Calculated properties

otherwise hydrogen-covered AlN(0001) surface, reaction GaCl(g) + NH2* → NH(GaHCl)* (insertion in a surface bond) at a surface Al atom, H adatoms at 0.75 per surface atom, one of them on an adjacent Al, 1.00 nm² cell
functional: r²SCAN+rVV10
remark: the surface rearranged as it relaxed
net charge of the reacting N atom from Bader analysis of the transition state: -1.76 e
net charge of the reacting H atom from Bader analysis of the transition state: -0.07 e
net charge of the reacting Ga atom from Bader analysis of the transition state: 1.05 e

hexagonal Mg-Pt compound Mg₃Pt (space group P6₃cm), DFT-r2SCAN optimised crystal structure
functional: r²SCAN+SOC + Boltzmann transport with a constant mean free path
remark: the same calculation in r2SCAN missed its lab check; may not be converged
apparent carrier concentration from the magnitude of the mean Hall coefficient at 295 K: 31.5 ×10²² cm⁻³
Hall mobility at 295 K normalized to a 1 nm mean free path: 0.124 cm²/(V s)